Simulation summary

Within HSE06+D3, ZnInSbTe in R3m, No. 160 is found to have a heat of formation of -0.3 eV per atom. Within r2SCAN meta-GGA, MnCo5Ga6 in P4/mmm, No. 123 is found to have a net magnetic moment μ of 0.2 μ_B/atom. Sc2Ni2Tl in Cmmm was studied in r2SCAN meta-GGA, where its heat of formation equals -0.5 eV per atom. Within r2SCAN meta-GGA, ScTi9N10 in P-1, No. 2 is found to have a net magnetic moment μ of 0.0 μ_B/atom. Within Boltzmann equation in r²SCAN+rVV10, Y2SnTe in P4/mmm, No. 123 is found to have an off-diagonal share of the lattice thermal conductivity at 300 K from r2SCAN Boltzmann transport of 0.38 % and a mean relative phonon linewidth at 300 K (BTE, r2SCAN) of 0.46 %. Within r²SCAN+U, Zn3CoFe8O16 in P-4m2, No. 115 is found to have a heat of formation of -1.7 eV per atom. CoGa2O4 in Fd-3m, No. 227 was studied in r²SCAN+U, with HSE06's ε∞, where its maximum phonon frequency ω_max at Γ (with NAC) equals 712 cm^-1 and its 1/ε_∞ − 1/ε_0 equals 0.167. Within r2SCAN meta-GGA, chalcopyrite CuBSe2 in I-42d, No. 122 is found to have a largest principal value of the r2SCAN BTE lattice thermal conductivity tensor at 300 K of 7.93 W/mK and a lattice thermal conductivity enhancement on isotopic purification at 300 K (r2SCAN) of 3.6 %. pyrite FeS2 in Pa-3 was studied in r²SCAN+rVV10, where its net magnetic moment μ equals 0.0 μ_B/atom. Within r2SCAN meta-GGA, Ag2MgSiTe4 in I-42m, No. 121 is found to have a largest principal value of the r2SCAN BTE lattice thermal conductivity tensor at 300 K of 1.29 W/mK. CaCu2In in Pmma, No. 51 was studied in r2SCAN meta-GGA, where its net magnetic moment μ equals 0.0 μ_B/atom. Within r2SCAN meta-GGA, LiYMo2O8 in I-4, No. 82 is found to have a density ρ of 4.73 g cm⁻³, a decomposition energy (negative if stable) of 4 meV per atom and an atomization energy per atom of 5.91 eV per atom. When LiYMo2O8 (scheelite, I41/a) is measured, the density is 4.67 g/cm³ (single crystal).